the reaction cyclo[C(CF3)CHC(CF3)OSiO]* → SiOC(CF3)(CHC(CF3)(O))* on Ir(111)
functional: RPBE//rev-vdW-DF2
remark: not checked against measurements
surface reaction energy ΔE, each adsorbate in its own cell: 0.61 eV